Q: What does HSEsol give for a (101)-oriented Zr₅AlPb₂ surface in I4/mcm, #140 (9.9 Å slab)?
A: The electron work function is 3.64 eV.

Task: estimate the PBEsol result for a (110)-oriented Zr₂NbCN₂ surface in I4/mmm, #139 (9.0 Å slab).
Answer: electron work function 2.71 eV